Simulation summary

TASK predicts that interstitial H near the interface of Hf0.5Zr0.5O2/SiO2 on Si(001) (2.0 Å into the amorphous Hf0.5Zr0.5O2 from interface 3, the second interface of SiO2 with Hf0.5Zr0.5O2, bonded to 1 O at charge +1, bonded to 1 Hf + 1 Zr at charge -1) (remark: one site in one model; shallow levels aren't counted; its depth differs with its charge) has an energetically favored charge state with EF at the VBM of silicon of 1 e and a q at EF = E_CBM of Si of -1 e.
r²SCAN+rVV10 predicts that atomic O adsorbed on hydroxylated tetragonal SrTiO3(001), SrO-ended, with 3.3 OH that bridge two Sr and 3.3 lattice OH per nm² (coverage of 0.83 nm⁻²) (remark: the real surface's reconstruction is left out; the surface is metastable, as it has a lower form; a bond of the surface opens) has an adsorbate net charge from Bader analysis of -0.73 e, an adsorption-induced change in vacuum level, ΔE_vac of 0.34 eV and a magnitude of the net Hirshfeld spin moment on the adsorbate of 0.00 μ_B.
PBE0-D3(BJ) predicts that the gas-phase reaction MnEt(CO)5 → Mn(CO)5 + Et has a r(Mn-C), leaving ligand, reactant geometry of 2.191 Å, a total Wiberg-Mayer bond index to the leaving ligand of 0.47, a relaxed force constant of the dissociating bond of 127 N/m, a q_Bader(LG), reactant (LG = leaving group) of -0.21 e and an unrelaxed electronic dissociation energy of 216 kJ mol⁻¹.
r²SCAN predicts that a Zn atom (bonded to 4 O; 3.96 Å from the defect) at interstitial H (charge +1; as a hydroxyl; nearest metals Zn at 2.3 Å, In at 2.3 Å, Zn at 2.4 Å, Ga at 2.7 Å and Zn at 3.0 Å) in amorphous indium gallium zinc oxide with an atomic ratio of In:Ga:Zn = 2:1:3 (remark: not checked against measurements; a learned potential made the glass; without the cell's charged background, about 0.2 eV higher per unit of positive charge; with the core hole its sign may differ) has a Zn 1s binding energy shift in the initial-state approximation, relative to the Zn mean in the pristine film of 0.04 eV and an initial-state ΔBE(Zn 1s) vs. the same atom without the defect of 0.02 eV.
optB88-vdW//rev-vdW-DF2 gives the bond-breaking step that turns adsorbed CH3CCCCH2 into adsorbed CH2CCCCH2 plus hydrogen adatom on Co/Si-terminated CoSi2(110) (remark: not checked against measurements) a reaction energy for separately adsorbed reactants and products of 0.51 eV.
harmonic transition-state theory on r²SCAN+rVV10//rev-vdW-DF2 gives the reaction Al(CH3)3Cl* + MoO2Cl* → Al(CH3)2Cl* + MoO2(CH3)Cl* on Mo(110) (remark: the same calculation in rev-vdW-DF2 missed its lab check on barriers; only an estimate, as no saddle converged; further bonds break past the saddle) a base-10 logarithm of the per-site reverse rate constant in s⁻¹ at 300 °C and unit coverages of 3.0.
r²SCAN-D4//ωB97X-D3(BJ) gives the reaction of BBr3 with SiH4 to form BBr2SiH3 and HBr in the gas phase (remark: not checked against measurements) a ΔH_rxn at 298 K of 77.5 kJ mol⁻¹.
HSE predicts that an Al-on-Si substitution (Al_Si) in sinoite (disilicon dinitride oxide) (charge +1, spin 1, about C1 symmetry, nucleus: N with 2 Si at 1.76 to 1.77 Å and 1 Al at 1.90 Å, with the most spin, mean of 2 alike) has a PAW-sphere p spin population of the atom of 0.490 electrons.
r²SCAN+rVV10 gives a freestanding (001)-oriented monoclinic Hf0.5Zr0.5O2 (P21/c) thin film with a thickness of 2 cation layers (clean surfaces, Hf and Zr occupying alternate lattice planes) (remark: not checked against measurements; it may have no barrier to the lower form; only metastable; the k-mesh can miss a band edge) a depth of the bulk conduction band minimum below the higher of the two surface vacuum levels of 3.05 eV and an Eea relative to the bulk conduction-band edge (face with the lower vacuum energy) of 2.96 eV.
LAK on r²SCAN geometries predicts that an In atom (bonded to 5 O; 3.40 Å from the defect) at interstitial H (charge -1; as H on metal; nearest metals In at 1.9 Å, In at 2.3 Å, Zn at 2.6 Å, Zn at 2.9 Å and In at 3.2 Å) in amorphous In-Zn oxide (In:Zn = 5:1) (remark: such values missed their lab check, which had only other elements; a learned potential made the glass; usually not the lowest form at this charge) has a C_Q (e²qQ/h) of ¹¹⁵In of -202 MHz.
PBEsol on r²SCAN+rVV10 geometries gives an anatase cell of 8 TiO2 units with 2 Al and 2 Sb occupying Ti positions (lowest-energy arrangement identified, zero stress, space group C2/m, ideal anatase cell setting with a ≤ b) (remark: not checked against measurements) a site-averaged aa component of the Sb Born effective charge tensor of 4.36 e, a mean antimony dynamical effective charge along the b axis of 4.29 e, an average dynamical effective charge of antimony in the c direction of 5.64 e, a site-averaged aa component of the O Born effective charge tensor of -2.52 e, a mean oxygen dynamical effective charge along the b axis of -2.54 e and an average dynamical effective charge of oxygen in the c direction of -2.30 e.
r²SCAN on r²SCAN+rVV10 geometries gives an N atom (in a molecule with no bond to the surface; bonded to H, C and N; donating an H bond to O) of intact adsorbed 1,2,4-triazole on SiO2(101) (α-cristobalite, single SiOH: 4.9 nm⁻²) (surface coverage 0.61 nm⁻²) a Bader charge on N in the ground state of -0.92 e, a Bader charge of N with the core hole (hole charge included) of -0.99 e and a Bader electrons gained by the adsorbate upon core-hole creation (overestimates the charge transfer) of 0.11.
r²SCAN+rVV10 gives the ligand transfer O* + PCl3 → O-PCl2* + Cl*, which hands Cl to a top Hf atom (originally bonded to 5 O) on a-HfO2 surface, no adsorbates (1.19 nm² surface cell) (remark: one patch of a glass that a learned potential made) a d(Cl–Hf) of the new bond in the product of 2.39 Å and a d(P–O) of the new bond in the product of 1.59 Å.
ωB97M-V//ωB97X-D3(BJ) gives the F⁻ + TeF5 dissociation channel of isolated TeF6⁻ (remark: not checked against measurements) a dissociation energy D_0 of 4.03 eV.
r²SCAN gives the O-site F dopant in a-InGaZnO4 (O site, pre-defect bonds 1.83/1.85 Å to Ga and 1.96 Å to Zn, EF = EC, vs. ½F2 and ½O2) (remark: a learned potential made the glass; not checked against measurements; one site in one model; the ion has left its site, so it's more like an interstitial near a neutral vacancy) an energy required to form the defect in charge state -1 of 1.06 eV.
transition-state theory on r²SCAN-D4//PBE0-D3(BJ) predicts that the gas-phase reaction Be(OiPr)2 → BeH(OiPr) + Me2CO (remark: not checked against measurements; the saddle lies below the separated products) has a log10 of the first-order rate coefficient at the high-pressure limit, in s⁻¹, at 200 °C of -3.8, a log10 of the first-order rate coefficient at the high-pressure limit, in s⁻¹, at 300 °C of -0.8 and a log10 of the first-order rate coefficient at the high-pressure limit, in s⁻¹, at 400 °C of 1.3.
ωB97M-V//ωB97X-D3(BJ) predicts that dissociative electron ionisation of an isolated WF4(NH2) molecule giving neutral WF3(NH2), F⁺ and 2 outgoing electrons (remark: not checked against measurements) has a thermochemical threshold at 0 K of 22.68 eV.
r²SCAN+rVV10 predicts that clean NiAl(110) with adsorbed CH3F (molecularly adsorbed at 1.08 per nm²) has an adsorbate net charge from Bader analysis of -0.09 e and a work function change upon adsorption of -0.86 eV.
rev-vdW-DF2//r²SCAN+rVV10 gives a neutral S atom on Si's site in Cl-passivated Si(001)-(2×1) (2.36 nm² surface cell) (remark: r2SCAN+rVV10 missed its lab check) an E_seg, 9th → 3rd layer, between dimer rows (negative if favorable) of 0.11 eV, a layer-9-to-layer-4 segregation energy, inter-row position, negative values favour segregation of 0.01 eV, an E_seg, 9th → 4th layer, under a dimer row (negative if favorable) of -0.10 eV, an energy change on moving the atom from the ninth to the sixth layer of 0.00 eV and a segregation energy from the ninth atomic layer to the top atomic layer, with that site's Cl gone to the gas as ½ Cl2 (negative if favourable) of 0.45 eV.
r²SCAN-D4//ωB97X-D3(BJ) gives the product complex of the gas-phase reaction WF6 + Si(NH2)3 → WF5 + SiF(NH2)3 (doublet; second reactant: a molecular model of a K centre, which is a threefold Si with an unpaired electron; surface modeled: silicon nitride) (remark: not checked against measurements; strong spin-orbit coupling is left out) an enthalpy relative to the separated reactants at 298 K of -283.0 kJ mol⁻¹.
RPBE ΔSCF on r²SCAN+rVV10 geometries gives a surface Ta atom (bonded to 5 N, and to F of the adsorbate; 0.5 Å below the adsorbate-free surface's top heavy atom; one of 2 alike) beside reacted XeF2 (split into Xe (on Ta) and 2 × F (on Ta)) on bare cubic TaN(100), distorted (coverage 0.65 per nm²) (remark: its lab check passed, but had no case like this; the thin slab distorts; the surface is metastable, as it has a lower form; the slab is probably too thin, so it may be 0.4 eV off; other products may be lower) a Ta 4f7/2 CLS relative to the substrate component of 0.23 eV.
detailed balance with unit sticking on r²SCAN+rVV10//rev-vdW-DF2 gives Mo(PF3)6 adsorbed on Si-terminated tetragonal MoSi2(112) (remark: the same calculation in rev-vdW-DF2 missed its lab check on binding energies) a base-10 logarithm of the desorption rate constant in s⁻¹ at 200 °C of 12.2, a base-10 logarithm of the desorption rate constant in s⁻¹ at 300 °C of 13.1 and a base-10 logarithm of the desorption rate constant in s⁻¹ at 400 °C of 13.8.
PBE0-D3(BJ)//ωB97X-D3(BJ) predicts that the gas-phase dissociative electron attachment e⁻ + YMe2 → YMe + CH3⁻ (remark: not checked against measurements) has a thermochemical threshold at 0 K of 2.61 eV.
r²SCAN-D4//ωB97X-D3(BJ) gives dissociative electron ionisation of isolated Mo(CO)2(NO) (products: Mo(CO)2, NO⁺, 2 e⁻) (remark: not checked against measurements; a ground state's spin is unsure) a thermochemical threshold at 0 K of 12.76 eV.
rev-vdW-DF2 predicts that CH3C(O)NCH2(ads) → CH3C(O)NCH(ads) + H(ads) on the Ru(10-15) surface (remark: not checked against measurements) has a reaction energy for separately adsorbed reactants and products of -0.01 eV.
GGA-PBEsol gives diffusion of Al-site Be via Al vacancies in wurtzite aluminum nitride [P63mc, #186] (path: the lowest for long-range travel within one plane, charge -4) (remark: the pair may not be bound; a rival form or path lies close; not checked against measurements) a migration volume (positive if pressure raises the barrier) of -0.4 Å³, a ∂Em/∂ε_biax in the (001) plane, tensile strain positive of -5 meV/%, a minimum strain derivative of the migration barrier over orientations, uniaxial stress along [100] (tensile strain positive) of -60 meV/% and a highest change in migration barrier per unit tensile strain over all orientations, uniaxial stress along [100] of 37 meV/%.
harmonic transition-state theory on RPBE//rev-vdW-DF2 predicts that the reaction CHCHCH* → C2H2* + CH* on Ni/Si-terminated NiSi(111) (remark: a much lower path may exist) has a log10(k1/s⁻¹), forward step, T = 200 °C of -5.3, a log10(k1/s⁻¹), forward step, T = 300 °C of -2.2, a log10(k1/s⁻¹), forward step, T = 400 °C of 0.1 and a base-10 logarithm of the per-site reverse rate constant in s⁻¹ at 300 °C and unit coverages of -0.4.
r²SCAN+rVV10 predicts that Gd-substituted wurtzite AlN (16.7% cation-site substitution) ((0001) film, +3% epitaxial strain, one Al40Gd8N48 SQS supercell) (remark: not checked against measurements) has a static k value perpendicular to the c-axis at fixed strain of 9.99 and a static relative permittivity εr along c at constant strain of 12.22.
PBEsol (partly with r²SCAN force constants) + T-matrix and Boltzmann transport gives a Be-on-In substitution (Be_In) in ZB indium phosphide (charge state -1, free-carrier scattering neglected) (remark: the same calculation in r2SCAN missed its lab check on dopants that give free carriers; the defect's scattering is probably a little low) a phonon thermal conductivity at 300 K and a defect density of 1 × 10¹⁷ cm⁻³ of 51.0 W/(m·K), a lattice thermal conductivity at 300 K for a defect concentration of 1 × 10¹⁸ cm⁻³ of 50.3 W/(m·K), a lattice thermal conductivity (LTC) with 1 × 10^19 defects/cm^3 at T = 300 K of 44.3 W/(m·K), a lattice contribution to the thermal conductivity at 300 K with 1 × 10²⁰ defects per cm³ of 25.5 W/(m·K) and a lattice thermal conductivity at 300 K for a defect concentration of 1 × 10²¹ cm⁻³ of 10.3 W/(m·K).
ωB97M(2)//PBE0-D3(BJ) gives the gas-phase reaction Ni(CO)3(NH3) → Ni(CO)2(NH3) + CO (remark: this method missed its lab check) a BDE at 298 K of 138.4 kJ mol⁻¹.
ωB97M-V//ωB97X-D3(BJ) predicts that the gas-phase ion-pair formation e⁻ + GaMe(OEt) → Ga(OEt)⁺ + CH3⁻ + e⁻ (remark: not checked against measurements) has a thermochemical threshold at 0 K of 9.59 eV.
LC-ωPBE-D3(BJ)/SMD//B3LYP-D4 predicts that Si–O bond cleavage by aqueous OH⁻ in the low-k organosilicate cluster model Si(OSiH3)(CH3)2-OSiH3 (associative pathway, 3 additional explicit waters, etchant concentration 1 mol/L) (remark: this method missed its lab check) has a Gibbs energy of activation at 25 °C taken as the largest increase from the reactants or any preceding minimum of 72.9 kJ mol⁻¹ and a common logarithm of the transition-state theory (TST) rate per bond per second in 1 molar etchant at 25 °C of 0.0.